Computed values

[r2SCAN+rVV10] C11H11ClN2O (P21): number of electrons in occupied 2p states per N atom = 3.8, normalized first moment of the occupied N 2p projected density of states about the VBM = -5.63 eV, number of electrons in occupied 3p states per Cl atom = 5.1, normalized first moment of the occupied Cl 3p projected density of states about the VBM = -3.80 eV
[r2SCAN+rVV10] potassium scandium hafnium selenide K3Sc3HfSe8 (R-3m): mean K Bader volume = 21.3 Å³, mean Sc Bader volume = 10.7 Å³, mean Hf Bader volume = 13.3 Å³, mean Se Bader volume = 36.0 Å³